r2SCAN molecular dynamics predicts that one impact of a neutral 25 eV He atom on bare (100) face of W (incidence ⊥ surface, two top-layer W atoms 1.86 and 1.99 Å off the incident axis, slab T = 0 K, depth from the top host atom (+ below, − above)) (remark: one trajectory, not a mean) has a distance from the projectile to its nearest atom (at 0.4 fs) of 3.50 Å, a distance from the projectile to its nearest atom (at 2.3 fs) of 2.97 Å, a distance from the projectile to its nearest atom (at 4.1 fs) of 2.50 Å, a distance from the projectile to its nearest atom (at 6 fs) of 2.12 Å, a distance from the projectile to its nearest atom (at 8 fs) of 1.89 Å and a distance from the projectile to its nearest atom (at 10 fs) of 1.52 Å.

r2SCAN molecular dynamics predicts that one impact of a neutral 50 eV Ar atom on (2×1)-O phase on Mo(110), with half a monolayer of O in threefold hollow sites (incident at 55° from the normal, on a line that passes 1.28 Å from O 1.1 Å above the top and 1.56 Å from Mo at the top, slab at 0 K, depths below the host's highest atom, negative above it) (remark: one trajectory, not a mean) has a distance from the projectile to its nearest atom (at 0.8 fs) of 3.67 Å, a distance from the projectile to its nearest atom (at 5 fs) of 3.07 Å, a distance from the projectile to its nearest atom (at 9.2 fs) of 2.50 Å, a distance from the projectile to its nearest atom (at 13.4 fs) of 1.99 Å, a distance from the projectile to its nearest atom (at 17.7 fs) of 1.67 Å and a distance from the projectile to its nearest atom (at 22.1 fs) of 1.70 Å.

r2SCAN molecular dynamics predicts that one impact of a neutral 15 eV Ar atom on Si(100)-(2×1), with one H on each dimer atom (incident along the normal, on a line that passes 1.92 Å from Si 1.2 Å below the top and 0.14 Å from Si 2.5 Å below the top, slab at 0 K, depths below the host's highest atom, negative above it) (remark: one trajectory, not a mean) has a distance from the projectile to its nearest atom (at 48.3 fs) of 1.85 Å, a distance from the projectile to its nearest atom (at 63.7 fs) of 2.15 Å, a distance from the projectile to its nearest atom (at 147.3 fs) of 3.16 Å, a distance from the projectile to its nearest atom (at 272.7 fs) of 2.44 Å, a distance from the projectile to its nearest atom (at 389.3 fs) of 2.97 Å and a distance from the projectile to its nearest atom (at 457.5 fs) of 2.97 Å.

r2SCAN molecular dynamics predicts that one impact of a neutral 25 eV Ar atom on uncovered amorphous Al<sub>2</sub>O<sub>3</sub> surface (θ<sub>i</sub> = 0°, aim point 0.1 Å off the centre of the largest gap between the top atoms, impact parameters 0.60 Å to O (1.6 Å below the top) and 1.78 Å to Al (1.7 Å below the top), T = 0 K, depth zero at the host's topmost atom and positive inward) (remark: one trajectory, not a mean; a learned potential made the glass) has a distance from the projectile to its nearest atom (at 45.1 fs) of 2.23 Å, a distance from the projectile to its nearest atom (at 86.9 fs) of 2.47 Å, a distance from the projectile to its nearest atom (at 137.7 fs) of 2.47 Å, a distance from the projectile to its nearest atom (at 173.8 fs) of 2.67 Å, a distance from the projectile to its nearest atom (at 189.9 fs) of 3.22 Å and a distance from the projectile to its nearest atom (at 221.6 fs) of 4.14 Å.

r2SCAN molecular dynamics predicts that one impact of a neutral 25 eV F atom on fluorinated monoclinic HfO<sub>2</sub>(-111) surface with 18.3 F atoms per nm² (normal incidence, aim point 0.1 Å from the highest-lying Hf, line–atom distances 0.54 Å (F, 1.8 Å above top) and 0.10 Å (Hf, at top), 0 K slab, depth = distance below the highest host atom, negative when above) (remark: one trajectory, not a mean) has a distance from the projectile to its nearest atom (at 0.6 fs) of 2.81 Å, a distance from the projectile to its nearest atom (at 4.5 fs) of 2.20 Å, a distance from the projectile to its nearest atom (at 8.5 fs) of 1.60 Å, a distance from the projectile to its nearest atom (at 12.9 fs) of 1.13 Å, a distance from the projectile to its nearest atom (at 14.4 fs) of 1.11 Å and a distance from the projectile to its nearest atom (at 19.7 fs) of 1.66 Å.